1. VWC in Pmn21, +0.8% uniaxial strain along [100]: PBE maximum first-shell bond length around vanadium 2.054 Å, mean transverse strain ε_trans -0.218 %
2. VTaSi2 in Pmmm, at 5 GPa: LDA maximum first-shell bond length around vanadium 2.865 Å, volumetric change -2.500 %
3. AgSeVO5 in Pbcm, no. 57: PBEsol maximum first-shell bond length around vanadium 1.994 Å
4. Magnéli phase V5O9 in P-1, +1.6% biaxial strain in the (001) plane: PBEsol maximum first-shell bond length around vanadium 2.109 Å, out-of-plane strain normal to (001) -1.269 %